First-principles data

[HSE06+D3(BJ)] O vacancy near the interface of amorphous HfO₂ on single-layer WSe₂, d = 6.3 Å from interface 2 into a-HfO₂, local coordination 3 × Hf (remark: one site in one model; one charge is only metastable; the glass itself may hold the carrier; the defect moves or rebonds away from this site; not converged with the cell's size; a lower structure may be missing; this method missed its lab check): (+2/0) charge transition level above the VBM of monolayer WSe₂ = 2.67 eV, transition level below conduction band of monolayer WSe2 (+2/0) = -0.92 eV, thermodynamic transition level ε(+2/0) relative to the valence band maximum of amorphous HfO₂ = 4.98 eV, (+2/0) charge transition level below the CBM of amorphous HfO₂ = 0.57 eV